Computed values

BaZnGa3 (I-4m2) by DFT (r2SCAN) -> density 6.207 g/cm³, mean distance to the nearest neighbour 2.808 Å, lattice constant a 4.503 Å, lattice constant c 10.87 Å, mean distance from the Zn site to its 4 nearest neighbours 2.648 Å
WMoNi2 (Pm) by hybrid DFT (HSE06) (remark: doubtful: it includes the strain energy of another functional's geometry) -> formation energy 0.14 eV per atom
Ba2Lu2O5 (P4/mmm) by DFT-LDA -> mean electron effective mass 0.66 electron masses
Mg3AlGaSe6 (No. 160), +3% uniaxial deformation along [1-100], cell otherwise fixed by r²SCAN+D3(BJ) -> energy relative to the unstrained cell 5.190 meV/atom, uniaxial stress, positive in tension 2.244 GPa